DFT results

r2SCAN molecular dynamics gives the recoil ejection of GeCl from the surface of Cl-terminated Ge(100)-(2×1) (one Cl per dimer atom) (same velocity given to every atom of GeCl at 50° from the outward normal, random unshadowed azimuth, Ge-Ge bonds to the surface: 3, Ge 2.03 Å beneath the highest atom, 1.28 nm² cell, T = 0 K) (remark: not checked against measurements) a kinetic energy left in the outward centre-of-mass motion of GeCl once free of the surface, estimated for a recoil of 10.4 eV of 0.19 eV and a kinetic energy left in the outward centre-of-mass motion of GeCl once free of the surface, estimated for a recoil of 10.97 eV of 0.38 eV.